{"compound": "Mn3Co3Ga2", "space_group": "P-4m2", "method": "DFT-PBEsol", "lattice constant a [Å]": 3.545, "lattice constant c [Å]": 7.388, "density [g/cm³]": 8.604, "mean distance to the nearest neighbour [Å]": 2.507}
{"compound": "monoclinic PtNi₃Al₄", "space_group": "No. 6", "method": "SevenNet-l3i5 (machine-learned potential)", "volume [Å³ per atom]": 12.9}